DFT results

Q: What does r²SCAN+rVV10 with HSE06 band edges give for cubic ZrO2(111) with an orthorhombic BaCO3(001) overlayer?
A: The hole barrier from the film into the substrate is 1.69 eV and the electron barrier from the substrate into the film is 2.96 eV.